First-principles data

We ran evGW0 on ScAsSe2S (space group Pnma) and found that its calculated energy band gap is 1.66 eV.